{"compound": "titanium disilicide (TiSi2)", "system": "(100)-oriented slab, about 7 Å thick", "method": "DFT (LDA)", "vacuum work function [eV]": 4.14}
{"compound": "alpha-PtTi", "system": "(100) surface plane, 13.7 Å film", "method": "DFT (LDA)", "vacuum work function [eV]": 4.38}
{"compound": "CaSrNa5P3", "space_group": "I-4m2", "system": "(100) surface plane, 7.4 Å film", "method": "DFT-PBE", "remark": "doubtful: the cell's symmetry or starting geometry may have kept it from a lower structure", "vacuum work function [eV]": 2.79}
{"compound": "MoTa", "space_group": "Cmmm", "system": "(100) surface plane, 6.4 Å film", "method": "DFT-PBE", "vacuum work function [eV]": 3.92}
{"compound": "rock-salt lanthanum monoantimonide", "space_group": "Fm-3m", "system": "(001) surface plane, 9.7 Å film", "method": "DFT-PBEsol", "vacuum work function [eV]": 3.70}
{"compound": "TiNbCN", "space_group": "R3m", "system": "(11-20) surface, 9.3 Å film", "method": "DFT-PBE", "vacuum work function [eV]": 3.56}
{"compound": "TaWS4", "system": "sheet", "method": "WC", "vacuum work function [eV]": 5.86}
{"compound": "SnCuO2", "space_group": "P4mm", "system": "2D sheet, 2 layers", "method": "PBE+D3(BJ)", "remark": "doubtful", "vacuum work function [eV]": 5.15}